Computed values

compound & symmetry & case & theory & ΔV/V [%] \\
\hline
fct PtFe & - & at 3 GPa & PBEsol & -1.302 \\
Sr2TaSnO6 & P4/mmm & at 1.5 GPa & PBE & -1.202 \\
GeSb2Te4 & I-4m2 & at 0.5 GPa & r2SCAN & -1.092 \\
Cd2HgS2Se & P3m1 & at 1.5 GPa & PBE & -2.815 \\